Simulation summary

thallium aluminum sulfate (TlAl(SO4)2) (P-3m1, No. 164) by r2SCAN shifted to the HSE06 gap + spin-orbit coupling → refractive index at long wavelengths 1.63, electronic permittivity 2.67, refractive index at 589 nm 1.65, birefringence at long wavelengths 0.010, birefringence at 589 nm 0.010, Abbe number 58